* BPS₄ (space group I222): r2SCAN and r2SCAN+rVV10 total (electronic + ionic) dielectric constant 6
* MnFe3Te4 (space group Cm): r2SCAN+U and HSE06 total (electronic + ionic) dielectric constant 9
* BaGaAlO4 (space group C2): r2SCAN total (electronic + ionic) dielectric constant 11
* barium silver tin sulfide (BaAg₂SnS₄) (space group I222): r2SCAN total (electronic + ionic) dielectric constant 12
* La₄Ti₅Si₄O₂₂ (space group C2/m): r2SCAN+U and PBEsol+U total (electronic + ionic) dielectric constant 24
* Rb5Li6B11O22 (space group C2): r2SCAN total (electronic + ionic) dielectric constant 7
* barium vanadium oxide (BaV₆O₁₁) (space group Cmcm): r2SCAN+U and HSE06 total (electronic + ionic) dielectric constant 21
* BiMg2SbO6 (space group R3): r2SCAN total (electronic + ionic) dielectric constant 17
* CaCoP₂O₇ (space group P1̄): r2SCAN+U and HSE06 total (electronic + ionic) dielectric constant 9
* delafossite CuFeO2 (space group R-3m): r2SCAN+U and PBEsol+U total (electronic + ionic) dielectric constant 18
* lanthanum copper aluminum sulfide (La₂CuAlS₅) (space group Cmc2₁): r2SCAN total (electronic + ionic) dielectric constant 18
* FeCr2TiO6 (space group P1): r2SCAN+U and HSE06 total (electronic + ionic) dielectric constant 16
* CrAsO₄ (space group Cmmm): r2SCAN+U and HSE06 total (electronic + ionic) dielectric constant 12
* calcium tin oxide (Ca₂SnO₄) (space group Imma): r2SCAN total (electronic + ionic) dielectric constant 9
* potassium silver phosphide (K₂AgP) (space group Cmcm): r2SCAN and r2SCAN+rVV10 total (electronic + ionic) dielectric constant 10
* Sr2Mn(OH)6 (space group P21/c): r2SCAN+U and HSE06 total (electronic + ionic) dielectric constant 14
* Zn₂TiON₂ (space group Cmc2₁): r2SCAN total (electronic + ionic) dielectric constant 12
* manganese chromium fluoride (MnCrF₅) (space group C2/c): r2SCAN+U and HSE06 total (electronic + ionic) dielectric constant 7
* rhombohedral BS: r2SCAN and r2SCAN+rVV10 total (electronic + ionic) dielectric constant 6
* vanadium fluoride (V₂F₇) (space group C2/c): r2SCAN+U and HSE06 total (electronic + ionic) dielectric constant 7
* silver rhodium fluoride (AgRhF₅) (space group C2/c): PBEsol+U total (electronic + ionic) dielectric constant 7
* magnesium nitride (Mg₃N₂) (space group R3̄c): r2SCAN total (electronic + ionic) dielectric constant 12
* BaMg2Al2N4 (space group Cm): r2SCAN total (electronic + ionic) dielectric constant 15
* potassium magnesium hydride (K₂MgH₄) (space group I4/mmm): r2SCAN total (electronic + ionic) dielectric constant 7
* SnSO₄ (space group Pnma): r2SCAN and r2SCAN+rVV10 total (electronic + ionic) dielectric constant 15
* iron hafnium fluoride (Fe₂HfF₈) (space group I4̄2m): r2SCAN+U and HSE06 total (electronic + ionic) dielectric constant 10
* V(CO₃)₂ (space group P2₁/c): r2SCAN+U and HSE06 total (electronic + ionic) dielectric constant 15
* Sr₂AlO₃F (space group P4/nmm): r2SCAN total (electronic + ionic) dielectric constant 12
* GaSiSe (space group R3̄m): r2SCAN and r2SCAN+rVV10 total (electronic + ionic) dielectric constant 10
* Na₂MnP₂O₇ (space group P1̄): r2SCAN+U and HSE06 total (electronic + ionic) dielectric constant 9
* strontium molybdenum fluoride (SrMoF₅) (space group C2/c): r2SCAN+U and HSE06 total (electronic + ionic) dielectric constant 5
* lanthanum iron indium sulfide (La₃FeInS₇) (space group P6₃): r2SCAN and HSE06 total (electronic + ionic) dielectric constant 18